Calculated properties

With transition-state theory on r2SCAN+rVV10, we obtain for the reaction O-H* + Ru(EtCp)2 → O-Ru(EtCp)* + EtCpH (Ru(EtCp)2 = bis(ethylcyclopentadienyl)ruthenium) at a full inhibitor layer of CF3COOH (bound by CF3COOH + OH* → C2O2F3* + H2O; 3.4 per nm²) on a-SiO₂ (4.1 OH/nm²) (lateral cell area 1.45 nm², under 10 Pa of gas) (remark: not checked against measurements; a higher saddle may lie on the way; crowded by its periodic images; from a constrained structure, not a true saddle; one patch of a glass that a learned potential made; the separated products may be too high; the slab has a lower form; with estimated vibrations) a log10 of the net rate per site in s⁻¹, ignoring competing reactions (150 °C) of -35.8, a log10 of the net rate per site in s⁻¹, ignoring competing reactions (250 °C) of -29.6 and a log10 of the net rate per site in s⁻¹, ignoring competing reactions (350 °C) of -25.4.